Computed values

SiO2(101) (α-cristobalite, 4.9 single silanols/nm²), band of the bend of OH bonded to Si (mixed with the bend of CH bonded to two C and Ru; the 2nd highest in wavenumber of 3 such; one mode per cell) at the reacting site before the step O-Ru(C5H5)(CO)2* + H2O → O-Ru(OH)(CO)2* + CpH (earlier: RuCpEt(CO)2 binds at O-H and loses Et as C2H6), cell area 1.6 nm² by GGA-PBEsol (remark: not checked against measurements) -> IR intensity per cell with the field normal to the surface 11 km/mol